Calculated properties

According to rev-vdW-DF2, AlH3(N(CH3)3) adsorbed on Al/Ir-terminated IrAl(110) precovered with 15.6 Ir per nm² (cell cross-section 1.02 nm^2) (remark: a bond is so stretched that an adsorbate may be little more than its pieces; an adsorbed state may be short-lived; it may split as it lands) has a nearest surface Ir distance from adsorbate Al of 2.35 Å, a nearest surface Ir distance from adsorbate H of 1.62 Å, an aluminum–nitrogen bond length in the adsorbate of 1.98 Å, a carbon–nitrogen bond length in the adsorbate of 1.49 Å and a longest intra-adsorbate Al-H bond length of 1.96 Å.